First-principles data

formula  case  functional  remark  solution energy (taking up bixbyite In2O3 and giving off monoclinic HfO2) [eV per In]
a free-standing (001) film of 6 cation layers cut from polar orthorhombic (Pca21) HfO2  polar axis c, 1×2 cell, with 2 × (OH⁻ added on the positive face and H⁺ added on the negative face), doped with 2 In for Hf and 1 O vacancy per 52 Å² cell, dopants in the outermost cation layer at the polarization's negative face  one-shot HSE06 on r2SCAN+rVV10 orbitals and geometries  not checked against measurements  -0.233